compound	symmetry	system	functional	remark	ΔHf (EF = E_VBM + Eg/2) [eV]
VScO4	Cmcm	vanadium-on-Sc antisite defect, Δμ at the growth limit of lowest defect ΔHf	r2SCAN with HSE06 band edges	further charges may be stable	-0.04